- Mg2RhSb [F-43m, no. 216]: r2SCAN+rVV10 net magnetization 0.00 μB/atom
- YTaRhIrSb2(001) surface [I212121, no. 24]: r2SCAN E_surf 1.59 J m⁻²
- LiCu2NbSe4 [P-42m], temperature: 300, mass of: Li, mass: 17.0: Boltzmann equation in PET-MAD, on a structure that the potential relaxed and DFT didn't, with Li's mass set to 17 mean phonon thermal conductivity at 300 K from ML-potential Boltzmann transport with mass substitution on one element 4.23 W/mK, largest eigenvalue of the κ_l tensor at 300 K (Peierls–Boltzmann equation, machine-learned force field, mass of one species rescaled) 5.52 W/mK, lattice thermal conductivity along the least conductive direction at 300 K (BTE, machine-learned potential, atomic mass of one element changed) 1.66 W/mK, κ_L,max/κ_L,min at 300 K with the mass of one element altered (MLIP, BTE) 3.33, average isotopically pure lattice thermal conductivity at 300 K (BTE, machine-learning potential, atomic mass of one element changed) 4.30 W/mK, mean frequency-normalised phonon broadening at 300 K from Boltzmann transport using an ML force field with one element's atomic mass artificially changed 2.28 %
- Zn2Pt2SnO8 [Pnnm, no. 58], temperature: 300: r2SCAN r2SCAN BTE lattice thermal conductivity along c at 300 K 39.08 W/mK
- MnAlSi [P4/nmm, no. 129]: r2SCAN mass per unit volume 5.11 g/cm^3, formation energy with respect to competing phases -51 meV per atom, cohesive energy 4.15 eV per atom
- HfPo7O16 [C2/c, no. 15]: r2SCAN mean atomic volume 14.6 Å³/atom
- Sm2GeO5 [P21/c], temperature: 300: HSE06 largest principal value of the lattice thermal conductivity tensor at 300 K (HSE06, phonon BTE) 2.55 W/mK, isotopically pure mean κ_L at 300 K (HSE06, BTE) 2.13 W/mK, proportion of heat-carrying phonon scattering due to 4-phonon interactions at 300 K (Peierls-Boltzmann equation, HSE06 hybrid functional) 9.0 %, phonon mean-free-path at a normalised accumulated thermal conductivity of 0.5 at 300 K (Peierls–Boltzmann equation, HSE06) 13.2 nm, a-axis lattice thermal conductivity at 300 K (BTE, HSE06) 1.68 W/mK, lattice thermal conductivity along the b axis at 300 K from the Boltzmann transport equation with HSE06 2.32 W/mK
- Cd2GeSiAs4 [I-4]: DD-r2SCANH with spin-orbit coupling DD-r²SCANH direct–fundamental gap difference E_g,dir − E_g 0.00 eV
- Zr2BAs [P63/mmc, no. 194]: r2SCAN mean atomic volume 17.6 Å³/atom
- In2Si2O7 [C2/m], temperature: 300: Boltzmann equation in r2SCAN average lattice thermal conductivity at 300 K from the Boltzmann transport equation with r2SCAN 9.26 W/mK, minimum over directions of the r2SCAN lattice thermal conductivity (LTC) at 300 K 8.00 W/mK, lattice thermal conductivity anisotropy ratio κ_max/κ_min at 300 K (BTE, r2SCAN) 1.35, mean fractional phonon linewidth at T = 300 K from r²SCAN Boltzmann transport calculations 1.65 %, ratio of coherence conductivity κ_c to total lattice thermal conductivity κ_L at 300 K (BTE with the r2SCAN functional) 2.81 %
- Ta4Co25 [I-43m, no. 217]: r2SCAN mean atomic volume 11.6 Å³/atom
- CoTaRe2O5 [Pm, no. 6]: r2SCAN+U mean atomic volume 11.2 Å³/atom
- Fe6GeTe6S2 [C222, no. 21], double counting: fixed, bands: r2scan, kelvin: 600: r2SCAN+DMFT at 600 K with a fixed double counting, paramagnetic, with an assumed rate for phonons electrical resistivity at 600 K from dynamical mean-field theory 502 μΩ-cm
- DySi3O [R-3m, no. 166]: r2SCAN+rVV10 (remark: 4f moments left out) net magnetization 0.00 μB/atom
- ZnGa4ON4 [Cmc21, no. 36]: r2SCAN ΔE_f -0.83 eV per atom
- GaSiSe [R-3m]: DD-r2SCANH with spin-orbit coupling DD-r²SCANH direct–fundamental gap difference E_g,dir − E_g 0.00 eV
- Li2Zn4O5 [Pnnm]: r2SCAN bulk elastic modulus 124 GPa
- Sn8Ge [P1, no. 1], temperature: 300: Boltzmann equation in PET-MAD, on a structure that the potential relaxed and DFT didn't average κ_L at 300 K (MLIP, BTE) 6.83 W/mK, highest principal lattice thermal conductivity at 300 K from the Peierls–Boltzmann equation with a machine-learned force field 6.97 W/mK, lattice contribution to the thermal conductivity at 300 K, minimized over direction (Boltzmann equation, ML interatomic potential) 6.63 W/mK, κ_L,max/κ_L,min at 300 K (MLIP, BTE) 1.05, MLIP-BTE average κ_lat at 300 K with no isotope scattering 6.97 W/mK, average fractional linewidth Γ/ω at T = 300 K from the phonon BTE with an ML potential 0.93 %
- MgAl2S4 (magnesium thioaluminate) [I-4, no. 82]: r2SCAN r2SCAN-calculated ε_inf 4.18
- Cu5S2Cl3(110) surface [C2, no. 5]: PBEsol (remark: perhaps lowered by a distortion) E_surf 0.24 J m⁻²
- Hf3TiO2N4 [Ibca, no. 73], gap: HSE06, wavelength: 2000, pitch: 900, height: 1000: r2SCAN with the gap of HSE06, with independent particles thin-film refractive index (n) at λ = 2000 nm 2.67, extinction coefficient k of the film at 2000 nm 0.00
- InNb3Te2I6 [P3m1, no. 156]: r2SCAN+rVV10 bulk elastic modulus 19 GPa
- GaAlGeSiAs2 [P3m1, no. 156]: an optimally tuned hybrid with spin-orbit coupling calculated E_g 1.16 eV
- Mo4SiO8 [F-43m, no. 216]: r2SCAN ΔE_f -1.98 eV per atom